DFT results

Task: estimate the B3LYP-D4/C-PCM result for the transition state in the aqueous oxidation of the Si-Si bond of Si(SiH3)2(OH)-SiH3 (a cluster model of silicon) by HOCl (3 further explicit waters, etchant at 1 mol/L, one-step oxidation; at this point: 2 Si-O bonds form, Si-Si breaks, O-Cl breaks and 2 H transfers).
Answer: Si–Si distance to the leaving group 2.377 Å, modulus of the imaginary frequency ωi 361 cm⁻¹, Si-O distance (forming bond) 1.921 Å and angle of the bond being formed to the leaving-group bond 83 °

Q: What does RPBE//r2SCAN+rVV10 give for the reaction Y* + F* + HCOOH(g) → Y(HCOO)* + HF(g) at a top Y atom (originally bonded to 8 F) on YF3(010) (1.66 nm² cell) (remark: not checked against measurements)?
A: The ΔE_rxn for the ligand-uptake step is 0.40 eV.

Q: What does transition-state theory on r2SCAN+rVV10 give for trihydrido(trimethylamine)aluminium adsorbed on a full inhibitor layer of aniline (bound by aniline → C6H6N* + ½ H2; 1.9 per nm²) on bare Ru(0001) (1.57 nm² cell) (remark: not checked against measurements; with estimated vibrations)?
A: The Ea(molecular desorption, 250 °C) in the Arrhenius rate law is 3.75 eV, the base-10 logarithm of the Arrhenius A factor for non-dissociative desorption in s⁻¹ at 250 °C is 16.9, the base-10 logarithm of the rate constant for desorption of the intact molecule in s⁻¹ at 150 °C is -27.8, the base-10 logarithm of the rate constant for desorption of the intact molecule in s⁻¹ at 250 °C is -19.2 and the base-10 logarithm of the rate constant for desorption of the intact molecule in s⁻¹ at 350 °C is -13.4.

Task: estimate the scalar-relativistic r2SCAN result for an isolated pair of neutral Ca and Sc atoms (lowest electronic state found, spin-unrestricted).
Answer: expectation value of S² at a separation of 1.8 Å 3.78, expectation value of S² at a separation of 2 Å 3.78, expectation value of S² at a separation of 2.2 Å 3.84, expectation value of S² at a separation of 2.4 Å 3.87, expectation value of S² at a separation of 2.6 Å 1.92 and expectation value of S² at a separation of 2.8 Å 1.94

Task: estimate the LAK on r2SCAN geometries result for an O atom (bonded to 1 In and 3 Zn at 1.90 to 2.23 Å) in amorphous In-Zn oxide (In:Zn = 1:5) (defect-free, quenched sample 1) (remark: such values missed their lab check; a learned potential made the glass).
Answer: ¹⁷O NMR quadrupolar coupling parameter C_Q -2.40 MHz

Task: estimate the scalar-relativistic MP2 result for a neutral Sr atom interacting with a neutral Lu atom in vacuum (lowest electronic state found, relative to the separate atoms) (remark: not checked against measurements; less sure, as one determinant describes the pair poorly).
Answer: interaction energy ΔE_int at 0.5 Å 3170.9 eV, interaction energy ΔE_int at 2.2 Å 3.713 eV, interaction energy ΔE_int at 2.4 Å 2.345 eV, interaction energy ΔE_int at 2.6 Å 1.492 eV, interaction energy ΔE_int at 2.8 Å 0.988 eV and interaction energy ΔE_int at 3 Å 0.749 eV

Q: What does ωB97M-V//ωB97X-D3(BJ) give for the gas-phase reaction CoCp(CO) + HOSiH2OSiH2OH → CoH(OSiH2OSiH2OH)Cp(CO) (second reactant: a molecular model of a pair of neighbouring silanols; surface modeled: silica) (remark: not checked against measurements)?
A: The ΔrH(298 K) is 5.8 kJ mol⁻¹, the reaction Gibbs energy ΔrG at 100 °C and 1 bar is 89.6 kJ mol⁻¹, the reaction Gibbs energy ΔrG at 200 °C and 1 bar is 112.7 kJ mol⁻¹, the reaction Gibbs energy ΔrG at 300 °C and 1 bar is 135.9 kJ mol⁻¹ and the reaction Gibbs energy ΔrG at 400 °C and 1 bar is 159.0 kJ mol⁻¹.

Q: What does ωB97M(2)//PBE0-D3(BJ) give for the gas-phase reaction SiH2(NHtBu)2 + H2O → SiH2(NHtBu)(OH) + tBuNH2 (remark: not checked against measurements)?
A: The ΔH_rxn at 298 K is -41.4 kJ mol⁻¹.

Q: What does r2SCAN-D4//PBE0-D3(BJ) give for the gas-phase reaction Sr(NEt2)2 → SrH(NEt2) + EtN=CHMe (remark: not checked against measurements; the saddle lies below the separated products)?
A: The enthalpy of activation at 298 K (one step) is 85.5 kJ mol⁻¹.

Task: estimate the r2SCAN-D4//ωB97X-D3(BJ) result for the gas-phase reaction CH3CH2OH + cyclo[OSiH2OSiH2OSiH2OSiH2] → CH3CH2OSiH2OSiH2OSiH2OSiH2OH (second reactant: a molecular model of a siloxane ring of four Si; surface modeled: silica) (remark: not checked against measurements).
Answer: activation enthalpy at 298 K relative to the separated reactants on the singlet surface 78.2 kJ mol⁻¹

Task: estimate the rev-vdW-DF2 result for solid Al(PEt3)Cl3 (molecular crystal, space group P21/c, 4 formula units per primitive cell, hypothetical packing copied from the Ga analogue).
Answer: average aluminum–chlorine bond length 2.151 Å, average aluminum–phosphorus bond length 2.399 Å, shortest intermolecular chlorine–hydrogen contact distance 2.69 Å, shortest intermolecular carbon–hydrogen contact distance 2.85 Å, shortest intermolecular C···C distance 3.43 Å and shortest intermolecular aluminum–carbon contact distance 4.26 Å

Q: What does dielectric-dependent r2SCAN hybrid on r2SCAN geometries give for the 90° Shockley partial dislocation in GaSb (space group F-43m) (Burgers vector 1/6⟨112⟩, line along ⟨110⟩, glide plane (111), core structure: glide set, with the double-period reconstruction, dipole array with cores 21 Å apart) (remark: the same calculation in HSE06 missed its lab check)?
A: The E_HOMO − E_VBM(bulk) over both dislocation cores, with bulk Eg = 0.7 eV is 0.09 eV and the lowest unoccupied state above the bulk valence band maximum, over both dislocation cores, for a bulk band gap of 0.7 eV is 0.61 eV.

Q: What does r2SCAN+rVV10 give for the reaction HfCp(NMe2)3 → C11H22HfN3* + H* (by C-H scission; HfCp(NMe2)3 = (cyclopentadienyl)tris(dimethylamido)hafnium) at a full inhibitor layer of butyl(dimethylamino)dimethylsilane (bound by SiMe2(nBu)(NMe2) → SiC8H20N* + ½ H2; 2.0 per nm²), less one molecule per cell, on clean W(110) surface (1.48 nm² cell)?
A: The r‡(C–H) for the reacting atoms is 1.54 Å, the r‡(H–W) for the reacting atoms is 1.86 Å and the r‡(C–W) for the reacting atoms is 3.51 Å.

Task: estimate the RPBE//rev-vdW-DF2 result for the H-transfer step from adsorbed CHCC to the Mo(111) surface, CHCC* → CCC* + H*.
Answer: activation energy from the adsorbed reactant 1.38 eV

Q: What does DD-r2SCAN give for the Mg-Sn pair (Mg_Si–Sn_Si) in α-quartz SiO2 (space group P3_221) (net spin 1 μB at charge +1 and 0 μB at charge 0) (remark: it has rearranged away from the named sites; the same atoms are lower as another defect; such values missed their lab check)?
A: The FWHM at 0 K of the luminescence from electron capture by a centre of charge +1 is 0.65 eV and the PL FWHM (0 K, hole capture, initial charge 0) is 0.65 eV.

Task: estimate the DFT-HSE06 result for As on B's site in free-standing monolayer h-BN.
Answer: favoured charge state q for EF in the middle of the gap 0.00 e and single stable charge state 0.00 e

Task: estimate the LC-ωPBE-D3(BJ)/SMD//B3LYP-D4 result for the aqueous cleavage of the Ti-N bond of Ti(OOH)(OH)2-NHTi(OH)3 (a cluster model of titanium nitride in peroxide) by F⁻ (3 further explicit waters, etchant at 1 mol/L, a path on which the metal first binds the new group) (remark: this method missed its lab check; the metal has fewer neighbors than in many solids, so may react far more easily than its film; the metal may hold too few waters; ωB97M-V's barriers on metals are below measured ones; forms with a further bridge, which can be much lower, were left out).
Answer: Gibbs free energy of activation ΔG‡ at 25 °C for the greatest climb from the reactants or any previously reached minimum 36.4 kJ mol⁻¹ and log10 of the Eyring rate constant per bond (s⁻¹) at 25 °C and 1 M etchant 6.4

Task: estimate the scalar-relativistic r2SCAN result for an isolated pair of neutral H and Li atoms (lowest electronic state found, spin-unrestricted).
Answer: expectation value of S² at a separation of 0.05 Å 0.00, expectation value of S² at a separation of 0.07 Å 0.03, expectation value of S² at a separation of 0.1 Å 0.17, expectation value of S² at a separation of 0.125 Å 0.24, expectation value of S² at a separation of 0.15 Å 0.33 and expectation value of S² at a separation of 0.2 Å 0.49

Task: estimate the r2SCAN+rVV10 result for a pseudomorphic Re overlayer on Ir(110) (remark: this method missed its lab check on wetting).
Answer: per-atom energy of deposited monolayer 1 relative to the unstrained bulk metal (negative if the film wets the substrate) 0.01 eV, formation energy per atom of monolayer 2 relative to the unstrained bulk metal 0.16 eV, formation energy per atom of monolayer 3 relative to the unstrained bulk metal -0.15 eV, change in surface free energy from the first ML at 0 K, with the metal chemical potential set to the bulk metal 0.02 J m-2, mean adatom binding energy in the first ML, gas-phase atom reference (positive = bound) 7.95 eV and energy of the substrate-capped first monolayer relative to the uncapped overlayer, per film atom -0.57 eV

Task: estimate the rev-vdW-DF2 result for the reaction SiH2OC(CH3)(CHC(CH3)(O))* → SiHOC(CH3)(CHC(CH3)(O))* + H* on Si-terminated CoSi2(111) (remark: this method missed its lab check; no saddle, as the path falls straight to the products).
Answer: energy barrier of the proposed pathway from the adsorbed reactant 0.06 eV

Task: estimate the ωB97M-V//ωB97X-D3(BJ) result for the gas-phase dissociation AsMe2(iPr)⁺ → AsMe2 + iPr⁺ (remark: not checked against measurements).
Answer: ΔE of dissociation at 0 K 1.99 eV

Task: estimate the r2SCAN-D4//ωB97X-D3(BJ) result for gaseous SiMe2(OSiMe3)2 (name: octamethyltrisiloxane).
Answer: adiabatic ionization energy 8.64 eV

Task: estimate the ωB97M-V/C-PCM//B3LYP-D4 result for aqueous Ga-O scission with F⁻ as the etching species (Ga(OH)2(H2O)-OGa(OH)2(H2O) cluster for Ga2O3) (3 further explicit waters, etchant at 1 mol/L, a path on which the metal first binds the new group) (remark: this method missed its lab check; includes the metal's uptake of water; the metal may hold too few waters; forms with a further bridge, which can be much lower, were left out).
Answer: Gibbs free energy of the reactant complex relative to the separated reactants at 25 °C -17.3 kJ mol⁻¹, activation free energy from the separated reactants to the first transition state (Ga–F bond formation) at 25 °C 7.6 kJ mol⁻¹, Gibbs free energy of the intermediate (bond intact, new non-water ligand on the metal) relative to the separated reactants at 25 °C -40.1 kJ mol⁻¹, Gibbs free energy of TS2 (Ga–O bond cleavage) relative to the separated reactants at 25 °C -18.5 kJ mol⁻¹ and Gibbs free energy change from the separated reactants to the product complex at 25 °C -25.1 kJ mol⁻¹

Q: What does ωB97M-V//ωB97X-D3(BJ) give for gaseous IrHF3 (name: trifluorohydridoiridium)?
A: The Ir 5d AO contribution to the excess-electron MO (optimized anion) is 82 %, the F 2p AO contribution to the excess-electron MO (optimized anion) is 17 % and the r.m.s. radius of the attached electron's orbital in the geometry-optimised anion is 1.2 Å.

Task: estimate the LAK on r2SCAN geometries result for a Ga atom (bonded to 4 O at 1.81 to 1.94 Å) in amorphous Ga-Zn-O with Ga:Zn = 5:1 (defect-free, quenched sample 1) (remark: such values missed their lab check; a learned potential made the glass).
Answer: nuclear quadrupole coupling constant C_Q of ⁷¹Ga -20.1 MHz

Q: What does LAK on r2SCAN geometries give for an O atom (bonded to 3 In and 1 Ga at 1.87 to 2.51 Å) in amorphous In-Ga-O with In:Ga = 3:1 (defect-free, quenched sample 1) (remark: such values missed their lab check; a learned potential made the glass)?
A: The ¹⁷O NMR quadrupolar coupling parameter C_Q is -3.16 MHz.

Q: What does DD-PBE0 on HSE06 geometries give for substitutional P on the O site in monoclinic HfO2 (space group P2_1/c) (charge +2, spin 1/2, on the O site with 3 Hf at a mean 2.08 Å, about C1 symmetry, nucleus: P with 1 O at 1.69 Å and 3 Hf at 2.50 to 2.82 Å, part of the defect and with the most spin) (remark: this charge is never the stable one)?
A: The Voronoi spin population of the atom is 0.561 electrons.

Task: estimate the DFT-r2SCAN result for the O-O pair (O_F–O_F) in cubic CaF2 (charge 0) (remark: such values missed their lab check, which had only other elements).
Answer: mean initial-state Ca 2p binding energy shift of 2 atoms at 2.1 Å from the defect centre, relative to the pristine crystal -0.70 eV, mean initial-state F 1s binding energy shift of 8 atoms at 3.1 Å from the defect centre, relative to the pristine crystal -0.01 eV, mean initial-state Ca 2p binding energy shift of 2 atoms at 3.2 Å from the defect centre, relative to the pristine crystal 0.15 eV, mean initial-state Ca 2p binding energy shift of 2 atoms at 3.3 Å from the defect centre, relative to the pristine crystal 0.15 eV and mean initial-state F 1s binding energy shift of 2 atoms at 3.9 Å from the defect centre, relative to the pristine crystal 0.18 eV

Q: What does a collision-limit estimate on ωB97M-V//PBE0-D3(BJ) give for the gas-phase reaction Ca(guan)2 → Ca(guan) + guan (guan: N,N'-diisopropyl-2-dimethylamidoguanidinato) (remark: not checked against measurements)?
A: The upper-limit estimate of log10(k∞ / s⁻¹) at T = 200 °C is -26.3, the upper-limit estimate of log10(k∞ / s⁻¹) at T = 300 °C is -17.9 and the upper-limit estimate of log10(k∞ / s⁻¹) at T = 400 °C is -12.0.

Task: estimate the HSE06-D3(BJ)//r2SCAN+rVV10 result for the reaction NH2* + aniline → NHPh* + NH3 (surface group's replacement) on amorphous Si3N4 with 4.3 NH2 and 4.3 NH per nm² (1.16 nm² cell) (remark: one patch of a glass that a learned potential made).
Answer: theoretical thin-slab band gap including surface states before the reaction 4.34 eV, slab HOMO energy vs. vacuum before reaction -5.18 eV and slab LUMO energy relative to vacuum before the reaction step -0.83 eV

Task: estimate the DFT-r2SCAN result for an In atom (bonded to 6 O; 2.97 Å from the defect) at interstitial H (charge +1; as a hydroxyl; nearest metals Zn at 2.5 Å, In at 2.6 Å, Ga at 3.0 Å, In at 3.0 Å and In at 3.2 Å) in amorphous form of InGaZnO4 (remark: not checked against measurements; a learned potential made the glass; includes a lasting rearrangement of the glass; without the cell's charged background, about 0.2 eV higher per unit of positive charge; with the core hole its sign may differ).
Answer: In 1s binding energy shift in the initial-state approximation, relative to the In mean in the pristine film 0.00 eV and initial-state indium 1s core-electron binding energy minus that of the same atom without the defect -0.14 eV

Task: estimate the r2SCAN-D4//ωB97X-D3(BJ) result for gaseous Y(MeCp)2 (name: bis(methylcyclopentadienyl)yttrium) (remark: not checked against measurements).
Answer: vertical ionization potential 4.68 eV, adiabatic ionization energy 4.65 eV, VEA 0.35 eV, adiabatic electron affinity (EA_a) 0.43 eV and vertical photodetachment energy of the anion 0.45 eV